r2SCAN, harmonic gives Co2NiBe2B (space group P-3m1) a mean force constant of Ni by r2SCAN of 242 N/m.